optB88-vdW//r²SCAN+rVV10 run on SiO2(101) (α-cristobalite, 4.9 surface Cl/nm²), butanethiol adsorbed, A = 1.63 nm² per cell (remark: not checked against measurements) finished: molecular E_ads, negative for exothermic adsorption = -0.56 eV
hybrid DFT (HSE06) run on MgO, Cu interstitial finished: d_min(Cu–O), q = +2 = 1.79 angstrom, d_min(Cu–O), q = +1 = 1.94 angstrom, d_min(Cu–O), q = 0 = 2.00 angstrom
LAK on r²SCAN geometries run on amorphous 2:2:1 indium-gallium-zinc oxide, O atom (bonded to 3 In; 3.93 Å from the defect) at interstitial H (charge -1; as H on metal; nearest metals Ga at 1.8 Å, In at 1.9 Å, Ga at 2.8 Å, In at 3.1 Å and In at 3.3 Å) (remark: such values missed their lab check; a learned potential made the glass; usually not the lowest form at this charge) finished: C_Q (e²qQ/h) of ¹⁷O = 4.77 MHz
hybrid DFT (HSE06) run on monoclinic HfO2, Co-on-Hf substitution, charge 0, spin 5/2, about C1 symmetry, nucleus: O with 1 Co at 2.06 Å and 3 Hf at 2.12 to 2.22 Å, 2.06 Å from the atom with the most spin (remark: a lower, rearranged state exists) finished: isotropic ¹⁷O HFCC = -10.8 MHz, electron–nuclear dipolar coupling constant T for ¹⁷O (A∥ = A_iso + 2T) = -2.97 MHz, ¹⁷O NQCC = -1.84 MHz, quadrupolar asymmetry parameter η_Q = 0.48, spin-up minus spin-down electron count in the atom's Voronoi cell = 0.085 electrons, net s-electron spin within the atom's projector augmented-wave sphere = 0.007 electrons
optB88-vdW//rev-vdW-DF2 run on CoCp(CO) adsorbed on Al/Co-terminated CoAl(110) (remark: the same calculation in rev-vdW-DF2 missed its lab check) finished: formation energy taking Co(s), CH4(g), H2O(g) and H2(g) as the reference states = 5.62 eV
transition-state theory on optB88-vdW//r²SCAN+rVV10 run on Ru (0001), bare, reaction [C5H6O2]H* + Ta(NMe2)5 → [C5H6O2]Ta(NMe2)4* + HNMe2 (Ta(NMe2)5 = pentakis(dimethylamido)tantalum) at a full inhibitor layer of acetylacetone (enol) (bound by Hacac → C5H7O2* + ½ H2; 2.5 per nm²), in-plane cell area 1.57 nm², pressure of the gas 10 Pa (remark: not checked against measurements; with estimated vibrations) finished: Arrhenius-form activation energy for release of the gaseous product from the surface at 250 °C = 0.75 eV, log10 k in s⁻¹ for the product desorption step at 250 °C = 9.9
RPBE run on Al3Lu (Pm-3m, No. 221), V_Al-V_Lu divacancy (remark: not checked against measurements) finished: binding energy (positive = bound) for Al vacancy and Lu vacancy = 0.01 eV
r²SCAN molecular dynamics run on Si3N4, primary Si recoil, 182-atom β-Si3N4-type supercell at 0 K, struck atom bound to 4 N atoms, momentum transferred in the [-0.11 -0.13 0.24 1] direction, 23° off the direction of a bonded atom, along a line passing 0.7 Å from the N atom 1.6 Å further on finished: highest kinetic energy reached by any atom except the primary knock-on atom after a recoil of 11.9 eV = 4.0 eV, highest kinetic energy reached by any atom except the primary knock-on atom after a recoil of 17.2 eV = 6.1 eV, highest kinetic energy reached by any atom except the primary knock-on atom after a recoil of 20.6 eV = 7.5 eV, highest kinetic energy reached by any atom except the primary knock-on atom after a recoil of 24.8 eV = 9.2 eV, highest kinetic energy reached by any atom except the primary knock-on atom after a recoil of 29.7 eV = 11.2 eV, highest kinetic energy reached by any atom except the primary knock-on atom after a recoil of 35.7 eV = 13.5 eV
one-shot HSE06 on r²SCAN+rVV10 orbitals and geometries run on freestanding (100)-oriented antipolar Pbca ZrO2 thin film with a thickness of 6 cation layers, hkl for a 10.1 × 5.3 × 5.1 Å cell, ε_biax = +3%, bare (remark: this method missed its lab check; it may have no barrier to the lower form; only metastable; the k-mesh can miss a band edge) finished: E_vac − E_VBM(bulk) averaged over both surfaces = 8.66 eV
r²SCAN ΔSCF on r²SCAN+rVV10 geometries run on bare Ir(111), C atom (bonded to 3 H and Pt; C-Pt 2.03 Å; one of 2 alike) of intact adsorbed Pt(MeCp)Me3, coverage 0.98 per nm² (remark: not checked against measurements) finished: initial-state part of the C 1s shift (relative to C bonded to 3 H and Pt in gaseous Pt(MeCp)Me3, after adding the adsorbate-free surface's work function) = 2.70 eV
HSE06 on r²SCAN geometries run on amorphous InGaZnO4 of low density (5.53 g/cm³), Zn atom (bonded to 4 O; 2.29 Å from the defect) at interstitial H (charge +1; as a hydroxyl; nearest metals Zn at 2.3 Å, Ga at 2.5 Å, In at 2.6 Å, Zn at 2.8 Å and In at 2.9 Å) (remark: such values missed their lab check; a learned potential made the glass) finished: C_Q (e²qQ/h) of ⁶⁷Zn = -13.4 MHz
RPBE//r²SCAN+rVV10 run on (2×1)-reconstructed Si0.5Ge0.5(100) surface with each dimer atom terminated by one hydrogen atom, etch step (*Ge)2(*SiH)GeH + Cl(g) → (*Ge)2(*SiH)Ge• + HCl(g) (Cl• taking H), simulation cell of 1.22 nm² (remark: not checked against measurements; one random arrangement of the alloy) finished: desorption energy of the gas-phase product = -0.08 eV
HSE06-D3(BJ)//r²SCAN+rVV10 run on Cl-capped silicon (100)-(2×1) surface, one Cl on each atom of the dimers, butanethiol adsorbed, A = 1.18 nm² per cell (remark: not checked against measurements) finished: molecular E_ads, negative for exothermic adsorption = -0.39 eV
rev-vdW-DF2//r²SCAN+rVV10 run on W (110), bare, reaction C6H6N* + H2O → aniline + OH* at a full inhibitor layer of aniline (bound by aniline → C6H6N* + ½ H2; 2.0 per nm²), A = 1.48 nm² per cell (remark: r2SCAN+rVV10 missed its lab check on layers' densities and losses; a higher saddle may lie on the way; the saddle covers only part of the step; the top comes before the co-reactant splits) finished: E_TS − E(separated reactants) = -0.11 eV
B2GP-PLYP-D3(BJ)//ωB97X-D3(BJ) run on reaction CuS(g) → Cu(g) + S(g) (remark: not checked against measurements) finished: bond strength (BDE, 0 K) = 2.81 eV
CCSD(T)//ωB97X-D3(BJ) run on GeH2F⁺ + F + 2e⁻ channel in electron ionization of gaseous GeH2F2 (remark: not checked against measurements) finished: thermodynamic threshold (T = 0 K) = 13.83 eV
RPBE ΔSCF on r²SCAN+rVV10 geometries run on clean NiAl(110) surface, Cl atom (in Cl3Ge; bonded to Ge, and to Al of the surface; one of 2 alike) of reacted GeCl4 (split into Cl3Ge (on Al and Ni) and Cl (on Al and Ni)), at a coverage of 1.08/nm² (remark: its lab check passed, but had no case like this; other products may be lower) finished: Cl 2p3/2 core-level binding energy relative to E_F (calibrated against one experimental peak) = 198.70 eV
ωB97X-D3(BJ) run on gaseous CrO2⁻, quartet, anion of: chromium dioxide finished: harmonic frequency ω_1 (of 3 modes, lowest first) = 232 cm-1, harmonic frequency ω_2 (of 3 modes, lowest first) = 905 cm-1, harmonic frequency ω_3 (of 3 modes, lowest first) = 958 cm-1
HSE06 + transition-state theory with a kT/h prefactor run on Si dangling bond back-bonded to two Si and one O near the Al2O3/Si(001) interface, 0.6 Å into the Si from interface 1, the upper (001) face of Si against Al2O3, total charge 0, reaction: Si-H + H′2 → Si-H′ + HH′ (remark: one path at one site in one model; this method missed its lab check) finished: log10 of the forward rate constant (s⁻¹) from the ZPE-corrected barrier at 125 °C = -13.4, log10 of the forward rate constant (s⁻¹) from the ZPE-corrected barrier at 400 °C = -2.4, log10 of the backward rate constant in s⁻¹, including ZPE correction, at 125 °C = -13.4, log10 of the backward rate constant in s⁻¹, including ZPE correction, at 400 °C = -2.4
DFT (r2SCAN) run on amorphous 4:2:3 indium-gallium-zinc oxide, Zn atom (bonded to 4 O at 1.93 to 2.02 Å), quenched structure 3, no defects (remark: such values missed their lab check; a learned potential made the glass) finished: C_Q (e²qQ/h) of ⁶⁷Zn = 33.9 MHz, η_Q = 0.30
optB88-vdW//rev-vdW-DF2 run on CH3 adsorbed on Si-terminated hexagonal MoSi2(10-11) (remark: the same calculation in rev-vdW-DF2 missed its lab check on binding energies) finished: Gibbs free energy change on adsorption (harmonic) at 200 °C and 10 Pa = -1.19 eV, Gibbs free energy change on adsorption (harmonic) at 300 °C and 10 Pa = -0.95 eV, Gibbs free energy change on adsorption (harmonic) at 400 °C and 10 Pa = -0.72 eV
r²SCAN+rVV10 run on polar Pca2_1 Hf0.5Zr0.5O2(111) slab between the (0001) faces of two ruthenium electrodes shorted together, 6 cation planes thick, ordered alloy, hcp Ru strained to fit the film, abrupt single-domain model, polarization counted from cubic fluorite, with 1/2 O removed for each outermost cation at its top interface, polarized away from the top interface (remark: the same calculation in HSE06 missed its lab check) finished: n-type SBH (polarization away from the interface) = 1.61 eV, electron injection barrier at the electrode to which the polarization points = 2.01 eV, Schottky barrier for holes Φ_Bp (P away from the contact) = 2.96 eV, Schottky barrier for holes Φ_Bp (P toward the contact) = 2.56 eV
rev-vdW-DF2 run on W-substitutional Cu in freestanding ML 2H-WS2 (remark: not checked against measurements) finished: formation energy of the neutral defect referenced to fcc Cu and bcc W = 5.60 eV
DLPNO-CCSD(T)/CBS//B3LYP-D4 plus ωB97M-V/SMD solvation run on the aqueous reaction HF + Si(OH)(NH2)2(OSiH3) → SiF(OH)(NH2)2 + SiH3(OH), undissociated molecules at 1 mol/L in pure water, no explicit solvent (remark: checked against only a few measurements; the continuum hydrates HF too weakly) finished: free-energy change ΔG from reactants to products at 25 °C = -34.3 kJ/mol